Calculated properties

Formula; Symmetry; Case; Functional; Remark; Formation enthalpy [eV]
La2Zr2O5Te2; I4/mmm; neutral O vacancy (4-fold site), 33-atom cell, from the pure elements; DFT-HSE06; doubtful: it includes the strain energy of another functional's geometry; 6.48
triclinic Sn5Ge6Si5; P1; neutral Sn vacancy defect (v_Sn) (site 1 of 5), 32-atom host supercell, chemical potentials taken from the elemental phases; PET-MAD-S 1.6 (machine-learned potential); -; 2.58
MgAg5Ga6; C2/m; neutral Mg-on-Ga antisite (site 2 of 2), 36-atom cell, from the pure elements; DFT (LDA); doubtful: it includes the strain energy of another functional's geometry; -0.38
rhombohedral SrSnHf2O6 (strontium tin hafnium oxide); R3; neutral O vacancy defect (v_O) (next to 2 Hf and 1 Sn), 30-atom host supercell, chemical potentials taken from the elemental phases; DFT-r2SCAN; -; 5.65